formula	symmetry	theory	result
C20H30MnN16O4S2	P-1, #2	r2SCAN+rVV10	quadrupole coupling size (S) 34.8 MHz; highest NQR line (S) 17.4 MHz
Ca4MgSi2N6	Fddd, #70	r²SCAN	hole mass (along a) 0.60 m_e; hole mass (along c) 5.0 m_e; hole mass (along b) 22 m_e
Cr2Ni5Ir	Pbam, #55	r²SCAN	site moments (Cr) 2.51 μB; site moments (Ir) -0.49 μB
Cs2LiWF6	Pmmn, #59	HSE	sizes of the largest moments within atomic spheres (W) 1.47 μB